Computed values

Zn4AsSe2I (space group I-42m, tetragonal) / r²SCANh / computed band gap: 2.07 eV